First-principles data

1. Ca-Hg compound CaHg₂ (#191), (11-20) facet, film thickness 4.9 Å: HSE06 (remark: doubtful) density of states within about 0.2 eV of the Fermi level 0.527 states/eV per atom